First-principles data

We ran r2SCAN+U on K3Mn2Cl7 (I4/mmm, tetragonal) and found that its atomic volume is 27 Å3/atom.